Relaxed structures from a DFT study of interstitial H in SnO (P4/nmm)

They can include metastable forms, forms that only their symmetry keeps from distorting, and reference structures, such as a clean host or a free molecule. Many lattices were held, and may come from another functional. Learned potentials proposed many of the starting structures, and made any amorphous part.

A supercell with the defect (1 H, 36 O and 36 Sn atoms, charge +1), relaxed in r2SCAN:
73
Lattice="-3.8079 3.8079 -9.8774 11.4238 0 0 -3.8079 -11.4238 0" pbc="T T T"
O -4.743 -6.571 -9.869
O 4.868 2.816 -9.873
O -0.951 -6.814 -9.78
O -2.685 -4.697 -9.831
O -1.032 1.049 -9.81
O 2.896 0.976 -9.818
O -2.876 2.916 -9.768
O -4.738 -2.87 -9.715
Sn 0.869 -2.852 -8.852
Sn -2.851 -6.694 -8.676
Sn 1.004 -6.706 -8.687
Sn 4.743 -6.582 -8.71
Sn 4.681 -2.847 -8.704
Sn 4.823 0.922 -8.729
Sn -2.863 0.963 -8.666
Sn 0.939 0.993 -8.681
Sn -2.921 -2.865 -8.64
Sn -4.773 -8.572 -6.119
Sn -0.927 -8.55 -6.102
Sn 2.873 -8.596 -6.124
Sn -0.931 -4.812 -6.087
Sn 2.827 -4.709 -6.129
Sn 6.699 -4.719 -6.096
Sn 2.813 -0.957 -6.1
Sn 6.706 -0.974 -6.095
Sn -0.928 -0.925 -6.101
O 2.886 -6.631 -5.055
O 1.01 -8.588 -4.951
O -2.866 -8.534 -4.997
O 6.625 -6.637 -4.993
O 4.764 -4.695 -5.006
O -0.939 -2.877 -5.015
O 4.75 -0.974 -5.023
O 6.681 0.893 -4.954
O 2.85 0.967 -4.986
O 4.743 -8.576 -4.93
O -0.918 -6.701 -4.871
O -2.837 -4.792 -4.923
O 0.959 -4.778 -4.936
O 2.81 -2.836 -4.917
O 6.714 -2.843 -4.906
O -2.804 -0.959 -4.938
O 0.937 -0.922 -4.893
O -0.945 0.991 -4.936
Sn 4.754 -6.629 -3.899
Sn -2.862 -6.68 -3.789
Sn 1.012 -6.677 -3.797
Sn -2.801 -2.86 -3.791
Sn 0.918 -2.859 -3.784
Sn 4.757 -2.831 -3.808
Sn 4.763 0.922 -3.829
Sn 8.586 0.94 -3.784
Sn 0.956 0.994 -3.799
H 3.94 -6.663 -1.505
Sn 2.824 -4.468 -1.259
Sn 2.841 -8.878 -1.227
Sn 6.626 -8.581 -1.182
Sn -0.935 -8.514 -1.128
Sn -0.905 -4.823 -1.139
Sn 6.64 -4.706 -1.146
Sn 6.686 -1.01 -1.127
Sn -0.893 -0.941 -1.147
Sn 2.821 -0.888 -1.117
O 3.295 -6.656 -0.759
O 8.542 -8.485 -0.06
O 6.691 -10.425 -0.01
O 4.693 -8.688 -0.005
O 6.538 -6.644 -0.005
O 1.109 -4.898 -0.003
O 8.561 -4.805 -0.026
O 4.704 -4.608 -0.014
O -0.864 -2.951 -0.038
O 4.721 -0.963 -0.016

A supercell with the defect (1 H, 36 O and 36 Sn atoms, charge +1), relaxed in HSE06:
73
Lattice="-3.8079 3.8079 -9.8774 11.4238 0 0 -3.8079 -11.4238 0" pbc="T T T"
O -4.743 -6.574 -9.874
O 4.869 2.818 -9.874
O -0.955 -6.815 -9.781
O -2.683 -4.698 -9.833
O -1.036 1.046 -9.808
O 2.9 0.981 -9.821
O -2.875 2.915 -9.77
O -4.74 -2.873 -9.722
Sn 0.885 -2.853 -8.854
Sn -2.854 -6.695 -8.685
Sn 1.004 -6.708 -8.693
Sn 4.745 -6.587 -8.717
Sn -2.927 -2.867 -8.653
Sn 4.685 -2.848 -8.713
Sn 4.822 0.925 -8.735
Sn -2.865 0.967 -8.671
Sn 0.942 0.993 -8.688
Sn -4.773 -8.57 -6.108
Sn 2.873 -8.592 -6.11
Sn -0.928 -8.549 -6.096
Sn -0.933 -4.808 -6.084
Sn 2.828 -4.712 -6.12
Sn 6.695 -4.72 -6.088
Sn 2.816 -0.957 -6.095
Sn 6.702 -0.97 -6.088
Sn -0.93 -0.926 -6.099
O -2.867 -8.533 -4.997
O 2.888 -6.63 -5.046
O 6.622 -6.637 -4.99
O 4.765 -4.697 -5.003
O -0.94 -2.875 -5.017
O 4.748 -0.973 -5.019
O 6.678 0.894 -4.953
O 2.85 0.968 -4.988
O 1.009 -8.585 -4.949
O 4.744 -8.575 -4.926
O -0.921 -6.699 -4.875
O -2.839 -4.791 -4.925
O 0.957 -4.777 -4.941
O 2.811 -2.838 -4.921
O 6.712 -2.841 -4.91
O -2.805 -0.958 -4.944
O 0.938 -0.923 -4.901
O -0.945 0.99 -4.938
Sn 4.755 -6.63 -3.9
Sn -2.86 -6.679 -3.798
Sn 1.006 -6.673 -3.803
Sn -2.803 -2.857 -3.802
Sn 0.919 -2.857 -3.796
Sn 4.756 -2.831 -3.816
Sn 4.761 0.924 -3.835
Sn 8.587 0.938 -3.792
Sn 0.955 0.991 -3.81
H 3.94 -6.662 -1.493
Sn 2.844 -8.879 -1.215
Sn 6.626 -8.587 -1.173
Sn 2.824 -4.469 -1.245
Sn -0.941 -8.52 -1.125
Sn -0.906 -4.817 -1.132
Sn 6.641 -4.703 -1.14
Sn 6.686 -1.009 -1.122
Sn -0.894 -0.939 -1.14
Sn 2.822 -0.893 -1.111
O 3.308 -6.655 -0.743
O 8.542 -8.488 -0.06
O 6.695 -10.428 -0.007
O 4.696 -8.695 -0.002
O 6.539 -6.645 -0.008
O 1.106 -4.903 -0.006
O 8.561 -4.803 -0.023
O 4.711 -4.602 -0.012
O -0.864 -2.95 -0.036
O 4.718 -0.967 -0.017

A supercell with the defect (1 H, 36 O and 36 Sn atoms, charge +1), relaxed in PBEsol:
73
Lattice="-3.8079 3.8079 -9.8774 11.4238 0 0 -3.8079 -11.4238 0" pbc="T T T"
O -4.743 -6.573 -9.874
O 4.87 2.816 -9.872
O -0.952 -6.82 -9.768
O -2.682 -4.699 -9.817
O 2.897 0.973 -9.816
O -1.03 1.051 -9.793
O -2.878 2.913 -9.757
O -4.734 -2.869 -9.699
Sn 0.846 -2.855 -8.858
Sn -2.855 -6.699 -8.664
Sn 1.006 -6.709 -8.677
Sn 4.747 -6.576 -8.703
Sn 4.676 -2.851 -8.691
Sn 4.83 0.917 -8.724
Sn -2.868 0.952 -8.653
Sn 0.943 0.996 -8.668
Sn -2.906 -2.865 -8.625
Sn -4.774 -8.577 -6.13
Sn 2.869 -8.595 -6.129
Sn -0.924 -8.543 -6.11
Sn -0.941 -4.822 -6.096
Sn 2.826 -4.704 -6.141
Sn 6.707 -4.714 -6.106
Sn 2.809 -0.962 -6.107
Sn 6.704 -0.971 -6.105
Sn -0.925 -0.914 -6.11
O 2.888 -6.624 -5.056
O -2.864 -8.534 -5.002
O 6.627 -6.64 -5.004
O 4.771 -4.692 -5.013
O -0.943 -2.873 -5.034
O 4.745 -0.978 -5.024
O 6.673 0.894 -4.951
O 2.852 0.969 -4.996
O 1.009 -8.58 -4.941
O 4.741 -8.578 -4.928
O -0.924 -6.7 -4.859
O -2.839 -4.792 -4.91
O 0.952 -4.779 -4.947
O 2.807 -2.842 -4.911
O 6.719 -2.836 -4.906
O -2.803 -0.949 -4.943
O 0.939 -0.921 -4.886
O -0.943 0.995 -4.925
Sn 4.759 -6.624 -3.901
Sn -2.869 -6.686 -3.776
Sn 1.011 -6.669 -3.784
Sn -2.795 -2.852 -3.786
Sn 0.908 -2.862 -3.779
Sn 4.758 -2.832 -3.8
Sn 4.757 0.92 -3.82
Sn 8.583 0.942 -3.772
Sn 0.962 1.001 -3.789
H 3.964 -6.665 -1.551
Sn 2.83 -4.459 -1.266
Sn 2.836 -8.888 -1.234
Sn 6.623 -8.577 -1.19
Sn -0.888 -0.941 -1.152
Sn -0.926 -8.506 -1.131
Sn -0.899 -4.837 -1.144
Sn 6.639 -4.711 -1.149
Sn 6.688 -1.011 -1.133
Sn 2.814 -0.893 -1.12
O 3.299 -6.656 -0.801
O 8.545 -8.481 -0.065
O 6.691 -10.419 -0.008
O 4.684 -8.691 -0.01
O 6.531 -6.649 -0.001
O 1.115 -4.899 -0.002
O 8.561 -4.812 -0.024
O 4.699 -4.611 -0.007
O -0.865 -2.955 -0.045
O 4.721 -0.966 -0.021

A supercell with the defect (1 H, 36 O and 36 Sn atoms, charge +1), relaxed in RPBE:
73
Lattice="-3.8079 3.8079 -9.8774 11.4238 0 0 -3.8079 -11.4238 0" pbc="T T T"
O 0.855 -4.88 -9.875
O 2.704 -2.84 -9.862
O 0.878 -0.801 -9.869
O 4.889 2.812 -9.874
O -0.95 -6.84 -9.753
O -2.664 -4.696 -9.799
O 2.899 0.975 -9.817
O -1.041 1.057 -9.783
O -4.717 -2.87 -9.663
O -2.89 2.921 -9.73
Sn 0.82 -2.852 -8.822
Sn 4.747 -6.553 -8.685
Sn 4.677 -2.85 -8.662
Sn 4.838 0.909 -8.711
Sn -2.863 -6.704 -8.647
Sn 1.009 -6.712 -8.65
Sn -2.877 -2.864 -8.582
Sn -2.875 0.941 -8.623
Sn 0.939 1.01 -8.647
Sn -4.785 -8.583 -6.16
Sn 2.818 -4.693 -6.171
Sn 2.876 -8.606 -6.149
Sn -0.915 -8.534 -6.139
Sn -0.942 -4.842 -6.117
Sn -4.712 -4.697 -6.132
Sn 2.784 -0.972 -6.13
Sn 6.71 -0.979 -6.129
Sn -0.909 -0.904 -6.13
O 2.9 -6.617 -5.079
O -0.936 -2.881 -5.062
O -2.869 -8.525 -5.03
O 6.618 -6.638 -5.033
O 0.947 -4.792 -4.95
O 4.772 -4.665 -5.028
O 4.728 -0.989 -5.049
O 2.849 0.974 -5.015
O 1.022 -8.586 -4.934
O 4.732 -8.59 -4.912
O -2.836 -4.798 -4.898
O 2.787 -2.845 -4.896
O 6.731 -2.826 -4.883
O -2.782 -0.948 -4.948
O 6.671 0.871 -4.943
O -0.935 1.004 -4.909
O -0.919 -6.713 -4.832
O 0.934 -0.916 -4.849
Sn 4.764 -6.612 -3.894
Sn -2.877 -6.696 -3.754
Sn 1.027 -6.674 -3.755
Sn -2.778 -2.851 -3.761
Sn 4.752 -2.822 -3.774
Sn 4.749 0.908 -3.805
Sn 0.969 1.021 -3.761
Sn 0.892 -2.875 -3.748
Sn 8.588 0.929 -3.737
H 3.981 -6.668 -1.546
Sn 2.832 -8.902 -1.252
Sn 2.831 -4.448 -1.293
Sn 6.611 -8.56 -1.215
Sn -0.916 -8.483 -1.155
Sn -0.886 -4.859 -1.167
Sn 6.63 -4.718 -1.17
Sn 6.692 -1.014 -1.164
Sn -0.876 -0.933 -1.176
Sn 2.795 -0.892 -1.149
O 3.285 -6.656 -0.841
O 8.545 -8.456 -0.089
O -0.854 -2.972 -0.063
O 4.71 -0.965 -0.053
O -0.939 -10.368 -0.016
O 6.693 -10.399 -0.011
O 1.134 -4.916 -0.005
O 8.559 -4.825 -0.035
